First-principles data

At the r²SCAN+rVV10 level, the reaction 1/2 H2(g) → H(surface) on H-adsorbed Cu(100) (θ = 7.9 H/nm², initially adsorbate-free surface) (1.01 nm² slab cell) (remark: this method missed its lab check; a rebuilt layer, which a real surface needn't reach) shows a mean reaction energy (from zero up to this coverage) of -0.26 eV and a mean reaction energy (from 3.9 per nm² up to this coverage) of -0.26 eV.
At the rev-vdW-DF2//r²SCAN+rVV10 level, the reaction H(surface) + 1/2 Br2(g) → Br(surface) + 1/2 H2(g) on Si(100)-(2×1), with one H on each dimer atom, after replacing 0.8 H per nm² by Br (1.18 nm² cell) (remark: r2SCAN+rVV10 missed its lab check on metals) shows a mean reaction energy (from zero up to this coverage) of -1.36 eV.
At the RPBE//r²SCAN+rVV10 level, the reaction OH(surface) + 1/2 F2(g) → F(surface) + 1/2 O2(g) + 1/2 H2(g) on rearranged form of amorphous SiO2 with OH, after replacing 1.4 OH per nm² by F (1.45 nm² cell) (remark: not checked against measurements; one patch of a glass that a learned potential made) shows a mean reaction energy (from zero up to this coverage) of -0.74 eV.
At the rev-vdW-DF2//r²SCAN+rVV10 level, the reaction 1/2 F2(g) → F(surface) on F-adsorbed Ru(0001) (θ = 1.3 F/nm², initially adsorbate-free surface) (0.76 nm² slab cell) (remark: r2SCAN+rVV10 missed its lab check) shows a mean reaction energy (from zero up to this coverage) of -3.10 eV.
At the HSE06//r²SCAN+rVV10 level, the reaction 1/2 O2(g) → O(surface) on initially bare Ge(100), with buckled dimers (p(2×2)), after adsorbing 3.1 O per nm² (1.28 nm² cell) (remark: r2SCAN+rVV10 missed its lab check on metals; a rebuilt layer, which a real surface needn't reach) shows a mean reaction energy (from zero up to this coverage) of -2.44 eV and a mean reaction energy (from 1.6 per nm² up to this coverage) of -2.52 eV.
At the HSE06//r²SCAN+rVV10 level, the reaction O(surface) + Cl2(g) → 2 Cl(surface) + 1/2 O2(g) on rearranged form of bare monoclinic HfO2(001), after replacing 0.9 O per nm² by 2 Cl each (1.05 nm² cell) (remark: not checked against measurements) shows a mean reaction energy (from zero up to this coverage) of -1.94 eV.
At the rev-vdW-DF2//r²SCAN+rVV10 level, the reaction OH(surface) + 1/2 Cl2(g) → Cl(surface) + 1/2 O2(g) + 1/2 H2(g) on rearranged variant of OH/a-Al2O3 after 5.4 Cl-for-OH substitutions per nm² (1.11 nm² slab cell) (remark: not checked against measurements; a rebuilt layer, which a real surface needn't reach; one patch of a glass that a learned potential made) shows a mean reaction energy (from zero up to this coverage) of 1.62 eV.
At the rev-vdW-DF2//r²SCAN+rVV10 level, the reaction OH(surface) + 1/2 F2(g) → F(surface) + 1/2 O2(g) + 1/2 H2(g) on hydroxylated wz-ZnO(0001) with a bridging OH density of 5.6 nm⁻², after 1.8 nm⁻² of the OH were replaced by F (1.08 nm² slab cell) (remark: not checked against measurements; the polar slab has an unscreened field) shows a mean reaction energy (from zero up to this coverage) of -0.74 eV.
According to rev-vdW-DF2//r²SCAN+rVV10, the reaction O(g) → O(surface) on O-adsorbed Al(111) (θ = 1.2 O/nm², initially adsorbate-free surface) (0.83 nm² slab cell) (remark: r2SCAN+rVV10 missed its lab check) has a mean reaction energy (from zero up to this coverage) of -7.47 eV.
According to rev-vdW-DF2//r²SCAN+rVV10, the reaction 1/2 F2(g) → F(surface) on initially clean RuAl(110) after adsorption of 8.0 F atoms per nm² (1.00 nm² slab cell) (remark: r2SCAN+rVV10 missed its lab check; a rebuilt layer, which a real surface needn't reach; r2SCAN+rVV10's magnetism here may be an artefact) has a mean reaction energy (from zero up to this coverage) of -4.09 eV and a mean reaction energy (from 4.0 per nm² up to this coverage) of -4.42 eV.
At the RPBE//r²SCAN+rVV10 level, the reaction OH(surface) + HF(g) → F(surface) + H2O(g) on hydroxylated rutile SnO2(110), with 4.7 terminal OH and 4.7 bridging OH per nm², after replacing 0.8 OH per nm² by F (1.29 nm² slab cell) (remark: not checked against measurements; sensitive to the slab's thickness) shows a mean reaction energy (from zero up to this coverage) of -0.31 eV.
According to RPBE//r²SCAN+rVV10, the reaction NH2(surface) + 1/2 F2(g) → F(surface) + 1/2 N2(g) + H2(g) on reorganized amorphous Si3N4 surface with NH2 and NH terminations after displacement of 0.9 NH2 nm⁻² by F (1.16 nm² slab cell) (remark: not checked against measurements; its edge-sharing tetrahedra may be unusually reactive; one patch of a glass that a learned potential made) has a mean reaction energy (from zero up to this coverage) of -3.10 eV.
According to r²SCAN+rVV10, the reaction OH(surface) + 1/2 F2(g) → F(surface) + 1/2 O2(g) + 1/2 H2(g) on hydroxylated anatase TiO2 (001) surface, terminal OH density 4.7 nm⁻², following replacement of 3.1 OH nm⁻² by F (1.28 nm² slab cell) (remark: not checked against measurements; a rebuilt layer, which a real surface needn't reach) has a mean reaction energy (from zero up to this coverage) of -0.72 eV.
At the rev-vdW-DF2//r²SCAN+rVV10 level, the reaction 1/2 Br2(g) → Br(surface) on initially clean NiAl(110) after adsorption of 8.7 Br atoms per nm² (0.92 nm² slab cell) (remark: r2SCAN+rVV10 missed its lab check) shows a mean reaction energy (from zero up to this coverage) of -1.68 eV and a mean reaction energy (from 4.3 per nm² up to this coverage) of -1.65 eV.
According to RPBE//r²SCAN+rVV10, the reaction 1/2 O2(g) → O(surface) on O-adsorbed Rh(100) (θ = 27.9 O/nm², initially adsorbate-free surface) (1.15 nm² slab cell) (remark: r2SCAN+rVV10 missed its lab check; a rebuilt layer, which a real surface needn't reach) has a mean reaction energy (from zero up to this coverage) of -0.89 eV and a mean reaction energy (from 20.9 per nm² up to this coverage) of -0.86 eV.
According to rev-vdW-DF2//r²SCAN+rVV10, the reaction OH(surface) + 1/2 F2(g) → F(surface) + 1/2 O2(g) + 1/2 H2(g) on m-ZrO2(-111) with 4.5 bridging OH nm⁻², after F substitution of 3.0 OH nm⁻² (1.33 nm² slab cell) (remark: not checked against measurements) has a mean reaction energy (from zero up to this coverage) of -0.77 eV.
At the rev-vdW-DF2//r²SCAN+rVV10 level, the reaction NH2(surface) + 1/2 Br2(g) → Br(surface) + 1/2 N2(g) + H2(g) on AlN(0001) having three Al–NH2 and one Al–NH3 per four top-layer Al atoms, with 6.0 Al–NH2 per nm² then converted to Al–Br (1.00 nm² slab cell) (remark: not checked against measurements; a rebuilt layer, which a real surface needn't reach; the polar slab has an unscreened field) shows a mean reaction energy (from zero up to this coverage) of -0.21 eV.
At the RPBE//r²SCAN+rVV10 level, the reaction O(surface) + Cl2(g) → 2 Cl(surface) + 1/2 O2(g) on initially bare bixbyite In2O3(111), after replacing 0.6 O per nm² by 2 Cl each (1.78 nm² cell) (remark: not checked against measurements) shows a mean reaction energy (from zero up to this coverage) of -1.67 eV.
According to r²SCAN+rVV10, the reaction Cl(g) → Cl(surface) on Mo(110), with half a layer of O in threefold hollows (2×1), after adsorbing 10.7 Cl per nm² (1.12 nm² cell) (remark: this method missed its lab check; a rebuilt layer, which a real surface needn't reach) has a mean reaction energy (from zero up to this coverage) of -3.06 eV.
At the rev-vdW-DF2//r²SCAN+rVV10 level, the reaction H(g) → H(surface) on initially bare InP(110), after adsorbing 12.2 H per nm² (1.47 nm² cell) (remark: r2SCAN+rVV10 missed its lab check on metals; a rebuilt layer, which a real surface needn't reach) shows a mean reaction energy (from zero up to this coverage) of -2.43 eV.
At the HSE06//r²SCAN+rVV10 level, the reaction O(g) → O(surface) on Cl-passivated Si0.5Ge0.5(100)-2×1 (1 Cl/dimer atom) at an added O coverage of 0.8 atoms nm⁻² (1.23 nm² slab cell) (remark: r2SCAN+rVV10 missed its lab check on metals; a rebuilt layer, which a real surface needn't reach; one random arrangement of the alloy) shows a mean reaction energy (from zero up to this coverage) of -6.19 eV.
According to RPBE//r²SCAN+rVV10, the reaction HCl(g) → Cl(surface) + 1/2 H2(g) on initially bare GaAs(110), after adsorbing 5.9 Cl per nm² (1.35 nm² cell) (remark: r2SCAN+rVV10 missed its lab check on metals; a rebuilt layer, which a real surface needn't reach) has a mean reaction energy (from zero up to this coverage) of -0.64 eV.
At the RPBE//r²SCAN+rVV10 level, the reaction HBr(g) → Br(surface) + 1/2 H2(g) on initially clean TiN(100) after adsorption of 11.2 Br atoms per nm² (0.71 nm² slab cell) (remark: not checked against measurements; a rebuilt layer, which a real surface needn't reach) shows a mean reaction energy (from zero up to this coverage) of -0.57 eV.
At the r²SCAN+rVV10 level, the reaction O(g) → O(surface) on monolayer MoS2 + 11.5 O/nm² adsorbed (1.40 nm² slab cell) (remark: not checked against measurements; a rebuilt layer, which a real surface needn't reach) shows a mean reaction energy (from zero up to this coverage) of -4.06 eV.